Crystal & Space group & Case & Method & Remark & E_surf [J m-2] \\
\hline
NiCuMg2Ge2 & Ibam & (010) surface, thickness t = 18.5 Å & HSE06 & doubtful: it includes the strain energy of another functional's geometry & 0.91 \\
Cs2GeI4 & I4/mmm & (100) surface, thickness t = 14.5 Å & r2SCAN & - & 0.15 \\